Computed values

Compound, System, Theory, Shortest C–Ru bond length between adsorbate and surface [Å], Intra-adsorbate C–C bond length [Å]
tmm adsorbed on Ru(10-15), tmm: trimethylenemethane, rev-vdW-DF2, 2.13, 1.45